First-principles data

At the r2SCAN molecular dynamics level, the recoil ejection of HfF from the surface of rearranged form of amorphous HfO2 with F, then modified (O replaced by 2 F: 1.7 per nm²) (kick along the outward normal to the group HfF as a whole, which has 1 Hf-O and 6 Hf-F bonds to the surface and whose Hf lies 1.76 Å below the highest atom, 1.19 nm² cell at 0 K) (remark: not checked against measurements; a learned potential made the glass) shows an outward kinetic energy left to the HfF5 once it has escaped (estimated after a recoil of 18.57 eV) of 2.92 eV and an outward kinetic energy left to the HfF4 once it has escaped (estimated after a recoil of 30.95 eV) of 13.83 eV.